Simulation summary

MACE-MPA-0 (machine-learned potential) gives Ti2TaPb3O9 (P-3m1, no. 164) an elastic constant C44 of 68.56 GPa, a Poisson's ratio (Hill average) of 0.301, a longitudinal speed of sound in a polycrystal of 5.385 km/s, a transverse speed of sound in a polycrystal of 2.873 km/s and an elastic Debye temperature of 406.2 K.

DFT-PBEsol predicts that Rb2I3BrF2 (I4mm, no. 107) has an elastic constant C44 of -1.81 GPa.